First-principles data

GGA-PBEsol gives diffusion of the O self-interstitial along the (01-12) twin boundary in corundum Al2O3 (Q = 0) (remark: the same calculation in r2SCAN missed its lab check) an energy of the defect at the boundary minus that of the same defect in bulk Al2O3 of -0.76 eV.